Simulation summary

crystal	space group	theory	mean atomic volume [A^3/atom]
monoclinic yttrium ruthenium bismuth antimonide (Y6Ru8BiSb)	P2/m, monoclinic	DFT-PBEsol	18
monoclinic zirconium tin sulfide (Zr3SnS8)	Cm, monoclinic	rev-vdW-DF2	23
tetragonal ordered Ge0.6Si0.4	I41/amd, tetragonal	DFT-PBEsol	22
tetragonal Pt6PbAl intermetallic	P4/mmm, tetragonal	MACE-MPA-0 (machine-learned potential)	16